[r2SCAN] Ca3Pd3Sn (space group Cmcm): average QTAIM atomic volume of Ca = 14.8 Å³, average QTAIM atomic volume of Pd = 29.5 Å³, average QTAIM atomic volume of Sn = 30.0 Å³
[r2SCAN+rVV10] Y3Ag3ZrTe8 (space group R-3m, #166): energy separation between the two highest valence bands = 0.00 eV
[r2SCAN+rVV10] Cs(C2HO4)(C2H2O4)·2H2O (space group P-1, #2): elastic tensor component C44 = 16.3 GPa, elastic tensor component C55 = 5.9 GPa, elastic tensor component C66 = 9.8 GPa, elastic tensor component C14 = -1.5 GPa, elastic tensor component C15 = 0.1 GPa, elastic tensor component C16 = 6.0 GPa
[r2SCAN+rVV10] Y6InSi2Te3 (space group C2/m, #12): average imaginary part of the interband relative permittivity (800–2500 nm) = 18